Calculated properties

[optB88-vdW] MoF3 in C2/m (remark: doubtful: it includes the strain energy of another functional's geometry): energy of formation = -2.4 eV/atom
[rev-vdW-DF2] Ti2Nb2Ru in R-3m: energy of formation = -0.2 eV/atom
[HSE] RbKPtF6 in P312: energy of formation = -2.2 eV/atom
[GGA-PBEsol] FrK2TaO4 in I-42m: energy of formation = -2.3 eV/atom